| Compound | Space group | System | Method | ⟨d(N–Al)⟩ over 2 Al neighbors of the defect N [Å] |
|---|---|---|---|---|
| alpha-Al$_{2}$O$_{3}$ | No. 167 | Cu-N pair (Cu$_\text{i}$–N$_\text{O}$), q = 0, point group C1 | HSE06 at r²SCAN's lattice | 1.866 |